SiO₂/4H-SiC(112̄0) stack, C vacancy (charge -2; 3.8 Å into the 4H-SiC from the interface; nearest its centre are Si at 1.2 Å, Si at 1.8 Å and Si at 1.9 Å) in a stack by PBEsol on HSE06 geometries (remark: atoms' shifts narrowly missed their lab check; one small model of the interface) → defect-induced ΔE_B(C 1s) (initial state, one atom 3.0 Å from the defect center, 2nd highest of 4 distinct values there) -0.65 eV, defect-induced C 1s XPS binding energy shift in the initial-state approximation for the one atom of the highest-valued of 4 types located 3.0 Å from the center of the defect -0.58 eV, defect-induced ΔE_B(C 1s) (initial state, one atom 3.1 Å from the defect center, lower of 2 distinct values there) -0.99 eV, defect-induced C 1s core-level binding energy shift (initial-state approximation, single atom at 3.1 Å from the defect centre, higher-valued of 2 groups there) -0.73 eV, defect-induced ΔE_B(C 1s) (initial state, one atom 3.2 Å from the defect center, lower of 2 distinct values there) -1.12 eV, average initial-state C 1s BE shift due to the defect for the 3 atoms in the higher-valued of 2 groups 3.2 Å from its center -1.02 eV